{"formula": "CsCl-type HoMg(100)/cubic Ir3Ge7(100) interface", "xc": "r2SCAN+rVV10", "interfacial work of separation [J/m^2]": 3.27, "shortest interatomic distance across the interface [Å]": 2.60, "work function difference (HoMg minus Ir3Ge7) [eV]": -1.53}
{"formula": "monoclinic Ir4Si5(100)/fcc Ni(110) interface", "xc": "r2SCAN+rVV10", "interfacial work of separation [J/m^2]": 3.70, "shortest interatomic distance across the interface [Å]": 2.19, "work function difference (Ir4Si5 minus Ni) [eV]": 0.49}
{"formula": "SrHfO3/Ba0.5Ca0.5Zr0.25Ti0.75O3, (001) orientation, at the in-plane lattice constant of Ca0.5Pb0.5SnO3", "xc": "a dielectric-dependent hybrid with spin–orbit coupling", "remark": "this method failed a lab check: barrier for electrons", "conduction band offset ΔE_c (positive if lower in SrHfO3) [eV]": -2.290}
{"formula": "Ni(001) coating on Zr-terminated SrZrO3(010)", "xc": "r2SCAN+rVV10 with HSE06 band edges", "electron injection barrier [eV]": 2.00}
{"formula": "amorphous Ta0.6Al0.4O2.1 on Si", "xc": "dielectric-dependent PBE0", "remark": "a learned potential made the glass; this method failed its lab check", "calculated insulator bandgap E_g [eV]": 6.366}
{"formula": "CsCl-type PrMg(100)/orthorhombic BaNb2O6(021)", "xc": "r2SCAN+rVV10 with HSE06 band edges", "remark": "this method failed a lab check: a barrier's change between two metals on one substrate; 4f levels left out", "electron injection barrier [eV]": 0.24, "hole injection barrier [eV]": 4.10}
{"formula": "amorphous ScO1.09N0.27 on SiGe", "xc": "r2SCAN with hybrid band edges", "remark": "a learned potential made the glass; this method failed its lab check", "electron tunneling barrier [eV]": 1.619, "hole tunneling barrier [eV]": 1.759}
{"formula": "TiIr3/ZnTe(001)", "xc": "r2SCAN with HSE06 band edges", "remark": "this method failed its lab check", "electron injection barrier [eV]": 1.39, "hole injection barrier [eV]": 0.57}
{"formula": "NaCl-type NaI(100) deposited on triclinic Ca2V2O7(101)", "xc": "r2SCAN+rVV10 with HSE06 band edges", "valence band offset ΔE_v (positive if lower in Ca2V2O7) [eV]": 1.70, "conduction band offset ΔE_c (positive if lower in Ca2V2O7) [eV]": 1.65}
{"formula": "CoAl on InAlAs2(110)", "xc": "r²SCAN", "interface energy per unit area [J/m^2]": 1.50}
{"formula": "F-43m GaAs(110) on P-4m2 Si3Ge(112) [diamond structure (110)]", "xc": "r2SCAN+rVV10 with HSE06 band edges", "remark": "not checked against measurements", "valence band offset ΔE_v (positive if lower in Si3Ge) [eV]": -0.10, "conduction band offset ΔE_c (positive if lower in Si3Ge) [eV]": 0.38}
{"formula": "HfOs/AlN(000-1)", "xc": "r²SCAN", "interface energy per unit area [J/m^2]": 2.53}